Simulation summary

DFT (PBEsol) gives Heusler HfCu2Al [Fm-3m] an average DOS within approximately ±0.2 eV of the Fermi level of 0.300 states/eV per atom, a mean Fermi velocity ⟨v_F⟩ of 7.683 10⁵ m/s, a modulus of rigidity (Hill average) of 55.10 GPa, a polycrystalline Young's modulus (Hill) of 146.9 GPa, an elastic stiffness constant C11 of 192.6 GPa and an elastic stiffness constant C12 of 123.9 GPa.
DFT (PBEsol) gives shandite Ni3Sn2S2 (+1.2% uniaxial deformation along [0001]) an average DOS within approximately ±0.2 eV of the Fermi level of 0.530 states/eV per atom, an E(ε) − E(0) of 1.066 meV/atom and a uniaxial tensile stress (negative in compression) of 1.664 GPa.
DFT (r2SCAN) gives fluorite-type AuGa2 (constrained to the AuAl2 lattice) an average DOS within approximately ±0.2 eV of the Fermi level of 0.275 states/eV per atom, a mean Fermi velocity ⟨v_F⟩ of 11.69 10⁵ m/s, a direction-averaged Drude plasma frequency of 7.808 eV and an orientation-averaged ρλ product of 11.04 10⁻¹⁶ Ω m².
DFT (PBEsol) predicts that SnAs [Fm-3m] (on the lattice of SnTe) has an average DOS within approximately ±0.2 eV of the Fermi level of 0.541 states/eV per atom and a mean Fermi velocity ⟨v_F⟩ of 10.48 10⁵ m/s.